First-principles data

r2SCAN predicts that Sc₄PdCu₂Ga [R3̄m] has a lattice constant a of 4.636 Å, a lattice constant c of 22.77 Å, a density of 5.679 g/cm³, a mean distance to the nearest neighbour of 2.818 Å and a shortest distance between two atoms of 2.807 Å.
r²SCAN+SOC predicts that the (110) facet of W₅Mo [C2/m] (6.0 Å film) (remark: doubtful: it includes the strain energy of another functional's geometry) has a surface energy of 4.06 J/m2.
HISS+SOC predicts that the (100) facet of CdHg₂STe₂ [Imm2] (8.9 Å film) has a computed smallest direct gap of 1.372 eV.
MS-B86bl gives Mn incorporated on the Co sublattice (Mn_Co) in Co₂AuS₄ [I4₁/amd] (1 in 8) a density of states within about 0.4 eV of the Fermi level of 0.333 states/eV per atom, a spin polarisation near the Fermi level of 2.82 %, a net spin moment of the cell of 2.642 μB and a largest spin moment on one atom of 2.781 μB.
PET-OMat-S+D3(BJ) (machine-learned potential) predicts that a neutral Te-site vacancy (V_Te) (site 2 of 4) in a sheet of Sb₆SeTe₈ (30-atom cell, from the pure elements) has a formation energy of 1.28 eV.
HSE06 predicts that the (112̄0) facet of VHfNbC₃ [P3m1] (7.8 Å film) has a work function of 3.64 eV.
TASK gives Ca incorporated on the Zr sublattice (Ca_Zr) (8-fold site) in Mn5Si3-type Zr₅Si₃ [P6₃/mcm] (10% Ca) a density of states within about 0.4 eV of the Fermi level of 0.449 states/eV per atom.
r²SCAN+rVV10 gives S incorporated on the C sublattice (S_C) in V₃C [Cmcm] (1 in 6) a substitution energy of -0.73 eV.
PBEsol gives Hf₃Pd₅ [P4/mmm] a formation energy of -0.79 eV/atom.
r2SCAN predicts that a neutral Se-site vacancy (V_Se) (3-fold site) in Cs₂Li₂ThSe₄ [C2/m] (27-atom cell) has a net spin moment of the cell of 0.000 μB and a largest spin moment on one atom of 0.062 μB.
HSEsol gives the (110) surface of Ti3Ru2Cu [P4/mmm] (8.6 Å film) a work function of 4.59 eV.
PBEsol gives V3Ni2 [I4/mmm] a volume of 11.7 Å³/atom.